Simulation summary

crystal  system  theory  proportion of Mn 3d character in the vertically ionised molecular orbital [%]  proportion of C 2p character in the vertically ionised molecular orbital [%]  proportion of O 2p character in the vertically ionised molecular orbital [%]  √⟨r²⟩ of the orbital emptied upon vertical ionization [angstrom]
gaseous MnCp(CO)2(OH2)  name: aquadicarbonyl(cyclopentadienyl)manganese  ωB97M-V//ωB97X-D3(BJ)  78  14  6  1.3